Computed values

Cu2Sn3 in P-3m1; r²SCAN; near-Fermi-level density of states (DOS, window half-width ≈ 0.2 eV) 0.381 states/eV per atom
Sc3NiCu2 in P4/mmm, on the lattice of Sc3NiZn2; GGA-PBEsol; near-Fermi-level density of states (DOS, window half-width ≈ 0.2 eV) 0.767 states/eV per atom; orientationally averaged unscreened plasma frequency 5.043 eV; free-carrier plasma energy in the ab plane 5.324 eV; Drude plasma energy ħω_p along the c axis 4.427 eV; bulk resistivity × MFP, directional mean 9.283 10⁻¹⁶ Ω m²; in-plane ρ_0 × λ (⊥ c) 8.518 10⁻¹⁶ Ω m²
SrMgPt2Al in I-4m2, on the lattice of CaMgPt2Al; r²SCAN; near-Fermi-level density of states (DOS, window half-width ≈ 0.2 eV) 0.369 states/eV per atom
BiHf3 in Pm-3n, same cell size and shape as Nb3Bi; DFT-LDA; near-Fermi-level density of states (DOS, window half-width ≈ 0.2 eV) 1.086 states/eV per atom
Sb2Al2PAs3 in R3m; r²SCAN; near-Fermi-level density of states (DOS, window half-width ≈ 0.2 eV) 0.344 states/eV per atom
NbCo2Si2 in I4/mmm, (100) plane strained biaxially by +0.8%; SCAN; near-Fermi-level density of states (DOS, window half-width ≈ 0.2 eV) 0.438 states/eV per atom
ZnBaSi3 in I4mm, same cell size and shape as BaZnAl3; r2SCAN+SOC; near-Fermi-level density of states (DOS, window half-width ≈ 0.2 eV) 0.404 states/eV per atom
Sn2GeSi in Pmm2; r2SCAN+D3(BJ); near-Fermi-level density of states (DOS, window half-width ≈ 0.2 eV) 0.033 states/eV per atom
InAl2P3 in Immm, on the lattice of GaAl2P3; r²SCAN; near-Fermi-level density of states (DOS, window half-width ≈ 0.2 eV) 0.356 states/eV per atom
Tl7Sn3 in C2/m; r²SCAN; near-Fermi-level density of states (DOS, window half-width ≈ 0.2 eV) 0.410 states/eV per atom
Ti3WNi2 in P4/mmm, on the lattice of Ti3WIr2; r²SCAN; near-Fermi-level density of states (DOS, window half-width ≈ 0.2 eV) 1.136 states/eV per atom; orientationally averaged unscreened plasma frequency 4.257 eV; free-carrier plasma energy in the ab plane 4.555 eV; Drude plasma energy ħω_p along the c axis 3.586 eV; bulk resistivity × MFP, directional mean 8.650 10⁻¹⁶ Ω m²; in-plane ρ_0 × λ (⊥ c) 7.477 10⁻¹⁶ Ω m²
Ti2Y in R-3m, same cell size and shape as YSc2; GGA-PBEsol; near-Fermi-level density of states (DOS, window half-width ≈ 0.2 eV) 1.762 states/eV per atom; mean magnitude of the group velocity on the Fermi surface 1.824 10⁵ m/s; orientationally averaged unscreened plasma frequency 2.555 eV; free-carrier plasma energy in the ab plane 2.758 eV; bulk resistivity × MFP, directional mean 15.32 10⁻¹⁶ Ω m²; in-plane ρ_0 × λ (⊥ c) 12.88 10⁻¹⁶ Ω m²
W2PtCoP4 in P-3m1; r2SCAN+rVV10; near-Fermi-level density of states (DOS, window half-width ≈ 0.2 eV) 0.292 states/eV per atom
W in Pm-3n, +0.5% uniaxial strain along [110]; GGA-PBEsol; near-Fermi-level density of states (DOS, window half-width ≈ 0.2 eV) 0.309 states/eV per atom; total energy per atom referenced to zero strain 0.398 meV per atom; uniaxial stress (tension positive) 1.603 GPa
Pt5PdCo2 in I4/mmm, +2.4% [001] uniaxial strain; HISS; near-Fermi-level density of states (DOS, window half-width ≈ 0.2 eV) 0.427 states/eV per atom; spin polarisation near the Fermi level -26.20 %; maximum local spin moment 2.588 Bohr magnetons; uniaxial stress (tension positive) 4.088 GPa
NiFeP in P-62m; r²SCAN; near-Fermi-level density of states (DOS, window half-width ≈ 0.2 eV) 0.607 states/eV per atom; spin polarisation near the Fermi level -39.39 %; maximum local spin moment 2.383 Bohr magnetons
L12 TiPd3 in Pm-3m, +1.5% uniaxial strain along [111]; LAK (remark: doubtful: the average over energy may be far from the value at the Fermi level itself, and can even change the other way); near-Fermi-level density of states (DOS, window half-width ≈ 0.2 eV) 0.636 states/eV per atom; mean magnitude of the group velocity on the Fermi surface 2.073 10⁵ m/s
aluminium diboride in P6/mmm, -1.2% [11-20] uniaxial strain; HSE; near-Fermi-level density of states (DOS, window half-width ≈ 0.2 eV) 0.107 states/eV per atom; total energy per atom referenced to zero strain 1.869 meV per atom; uniaxial stress (tension positive) -6.440 GPa
Al3CuAuNiZr3 in P-6; r²SCAN; near-Fermi-level density of states (DOS, window half-width ≈ 0.2 eV) 0.413 states/eV per atom
titanium(III) nitride in P6_3/mmc; r²SCAN; near-Fermi-level density of states (DOS, window half-width ≈ 0.2 eV) 0.485 states/eV per atom; mean magnitude of the group velocity on the Fermi surface 4.907 10⁵ m/s; G_VRH 105.7 GPa; VRH Young's modulus 276.1 GPa; E − E_rocksalt 111.8 meV per atom; ν_VRH 0.306; vs observed: TiN (Fm-3m): shear modulus 173 GPa (Brillouin scattering), Young's modulus 350 GPa, Poisson's ratio 0.222 (ceramic, hot isostatically pressed at 180 MPa, about 99.3% dense, vibrating discs)
BaAuSn in P63/mmc, +0.75% biaxial strain in the (11-20) plane; PBEsol+D3(BJ); near-Fermi-level density of states (DOS, window half-width ≈ 0.2 eV) 1.005 states/eV per atom
Al5W3 in Pmmm; r²SCAN; near-Fermi-level density of states (DOS, window half-width ≈ 0.2 eV) 0.462 states/eV per atom
Sc4Ga2CN in P-3m1; LDA (VWN); near-Fermi-level density of states (DOS, window half-width ≈ 0.2 eV) 0.516 states/eV per atom
PtPd5 in Cmmm; r²SCAN; near-Fermi-level density of states (DOS, window half-width ≈ 0.2 eV) 1.944 states/eV per atom
Al3RuFe2 in P4/mmm; r²SCAN (remark: doubtful: it relaxed to a cell whose proportions differ from the given one's by over 8%); near-Fermi-level density of states (DOS, window half-width ≈ 0.2 eV) 0.645 states/eV per atom; spin polarisation near the Fermi level -55.90 %; elastic tensor component C11 174.3 GPa; elastic tensor component C12 162.3 GPa; elastic tensor component C13 91.94 GPa; elastic tensor component C33 333.7 GPa
3R-niobium(IV) sulfide in R3m, +1.5% [11-20]/[0001] shear strain; optB86b-vdW; near-Fermi-level density of states (DOS, window half-width ≈ 0.2 eV) 0.931 states/eV per atom; mean magnitude of the group velocity on the Fermi surface 2.260 10⁵ m/s; total energy per atom referenced to zero strain 0.138 meV per atom; shear stress τ 0.160 GPa
Pd2B in Pnnm, uniaxial strain ∥ [001]: +2%, transverse dimensions constant; MN15-L; near-Fermi-level density of states (DOS, window half-width ≈ 0.2 eV) 0.264 states/eV per atom
WTaHf in Imma; r²SCAN; near-Fermi-level density of states (DOS, window half-width ≈ 0.2 eV) 1.165 states/eV per atom; orientationally averaged unscreened plasma frequency 4.436 eV; bulk resistivity × MFP, directional mean 9.830 10⁻¹⁶ Ω m²
NbTiC in Pmmn; GGA-PBEsol; near-Fermi-level density of states (DOS, window half-width ≈ 0.2 eV) 0.598 states/eV per atom; orientationally averaged unscreened plasma frequency 4.255 eV; bulk resistivity × MFP, directional mean 11.18 10⁻¹⁶ Ω m²
Al2GaLa2Ge in P-6m2, +1% equibiaxial strain in (0001), other strain components zero; GGA-PBEsol; near-Fermi-level density of states (DOS, window half-width ≈ 0.2 eV) 0.450 states/eV per atom; total energy per atom referenced to zero strain 2.970 meV per atom; direction-averaged in-plane stress σ_ip (positive for tension) 1.973 GPa
V3Mn in Cmmm; r2SCAN+rVV10; near-Fermi-level density of states (DOS, window half-width ≈ 0.2 eV) 0.909 states/eV per atom; mean magnitude of the group velocity on the Fermi surface 3.903 10⁵ m/s
hexagonal titanium diboride, -2.25% [11-20] uniaxial strain; r2SCAN+rVV10; near-Fermi-level density of states (DOS, window half-width ≈ 0.2 eV) 0.129 states/eV per atom; total energy per atom referenced to zero strain 9.325 meV per atom; uniaxial stress (tension positive) -15.57 GPa